First-principles data

With DFT-r2SCAN, we obtain for the H–N complex (Hᵢ–N_O) in baddeleyite-type hafnium(IV) oxide (charge +2, at a 3-fold site of O, C1 symmetry, atom: the defect's H, with 1 N as neighbours) an on-site force constant (stiffest axis, with all other atoms held) of 40.1 eV/Å², an on-site force constant (middle axis, with all other atoms held) of 7.31 eV/Å², an on-site force constant (softest axis, with all other atoms held) of 2.29 eV/Å² and a harmonic zero-point energy with H less that with D of 97 meV. With DFT-r2SCAN, we obtain for P on C's site next to interstitial N in 4H-SiC (P63mc) (4H polytype, charge 0, C1 symmetry, atom: the defect's N, with 1 C and 3 Si as neighbours) an on-site force constant (stiffest axis, with all other atoms held) of 62.9 eV/Å², an on-site force constant (middle axis, with all other atoms held) of 23.0 eV/Å² and an on-site force constant (softest axis, with all other atoms held) of 4.74 eV/Å². Calculations on the vacancy–P complex (V_O–P_Si) in α-quartz silicon(IV) oxide (charge -1, C1 symmetry, atom: the defect's P, with 2 O and 1 Si as neighbours) with DFT-r2SCAN yield an on-site force constant (stiffest axis, with all other atoms held) of 27.6 eV/Å², an on-site force constant (middle axis, with all other atoms held) of 26.0 eV/Å² and an on-site force constant (softest axis, with all other atoms held) of 19.5 eV/Å². With DFT-r2SCAN, we obtain for the O–H complex (Oᵢ–Hᵢ) in diamond cubic elemental silicon (charge -1, Cs symmetry, atom: the defect's O, with 2 Si as neighbours) an on-site force constant (stiffest axis, with all other atoms held) of 54.2 eV/Å², an on-site force constant (middle axis, with all other atoms held) of 1.13 eV/Å² and an on-site force constant (softest axis, with all other atoms held) of 1.06 eV/Å². With DFT-r2SCAN, we obtain for interstitial Si in β-Si3N4 (P63/m) (charge +1, S6 symmetry, atom: the defect's Si, with 6 N and 6 Si as neighbours) an on-site force constant (stiffest axis, with all other atoms held) of 4.50 eV/Å², an on-site force constant (middle axis, with all other atoms held) of 4.43 eV/Å² and an on-site force constant (softest axis, with all other atoms held) of 1.24 eV/Å². Calculations on interstitial O in α-Al2O3 (R-3c) (charge 0, C2 symmetry, atom: the defect's O, with 1 O and 3 Al as neighbours) with DFT-r2SCAN yield an on-site force constant (stiffest axis, with all other atoms held) of 33.2 eV/Å², an on-site force constant (middle axis, with all other atoms held) of 16.5 eV/Å² and an on-site force constant (softest axis, with all other atoms held) of 10.8 eV/Å².